{"compound": "NiSn(PO4)2", "space_group": "P21/m, monoclinic", "method": "r²SCAN+U", "average frequency weighted by the Ni partial VDOS [cm⁻¹]": 205, "average frequency weighted by the Sn partial VDOS [cm⁻¹]": 206, "average frequency weighted by the P partial VDOS [cm⁻¹]": 640, "average frequency weighted by the O partial VDOS [cm⁻¹]": 528}
{"compound": "SrP2O6", "space_group": "P21/c, monoclinic", "system": "holes", "method": "HSE06 + spin-orbit coupling", "remark": "The holes are so heavy that they may hop rather than move in bands, which the calculation assumes", "Seebeck coefficient (1e+18 cm⁻³ doping, 300 K) [uV/K]": 739, "Seebeck coefficient (1e+19 cm⁻³ doping, 300 K) [uV/K]": 541, "Seebeck coefficient (1e+20 cm⁻³ doping, 300 K) [uV/K]": 343, "Seebeck coefficient (1e+21 cm⁻³ doping, 300 K) [uV/K]": 152}
{"compound": "δ-GeS2", "space_group": "I41/acd", "system": "holes", "method": "r²SCAN + spin-orbit coupling", "Seebeck coefficient (1e+18 cm⁻³ doping, 900 K) [uV/K]": 758, "Seebeck coefficient (1e+19 cm⁻³ doping, 900 K) [uV/K]": 560, "Seebeck coefficient (1e+20 cm⁻³ doping, 900 K) [uV/K]": 361, "Seebeck coefficient (1e+21 cm⁻³ doping, 900 K) [uV/K]": 162}
{"compound": "Mg2Ni3Ga", "space_group": "R-3m, rhombohedral", "method": "r2SCAN", "electrical resistivity along the a axis at 300 K [μΩ·cm]": 17, "ρ_c(300 K) [μΩ·cm]": 6.8}